Y2Re3Si5 (P4/mnc): calculated and measured properties

Band gap
- experiment: 0 eV (Fe3Sc2Si5 type, a metal, no gap)
- calculated, r2SCAN: 0.00 eV